First-principles data

Task: estimate the r²SCAN + spin-orbit coupling result for Y3Si2O8Cl (space group Pnma).
Answer: r2SCAN band gap with spin-orbit coupling 5.20 eV